Calculated properties

compound, space group, system, method, remark, result
m-HfO2, -, "Sc atom occupying a Hf lattice site neighboring a W atom occupying a Hf lattice site (Sc_Hf–W_Hf), charge -1, spin 1, about C1 symmetry, nucleus: O with 1 W at 1.99 Å, 1 Hf at 2.03 Å and 1 Sc at 2.17 Å, 1.99 Å from the atom with the most spin", r²SCAN on HSE06 geometries, -, C_Q(¹⁷O) -2.25 MHz; site spin magnetisation (Voronoi-cell integration) 0.064 electrons
monoclinic ZrO2, P21/c, "C atom occupying an O lattice site neighboring a Mg atom occupying a Zr lattice site (C_O–Mg_Zr), charge 0, spin 1, on the O site with 3 Zr at a mean 2.09 Å, about C1 symmetry, nucleus: O with 3 Zr at 2.03 to 2.13 Å, 2.76 Å from the atom with the most spin", PBEsol on HSE06 geometries, "the sign means little, as η is near 1", C_Q(¹⁷O) -0.50 MHz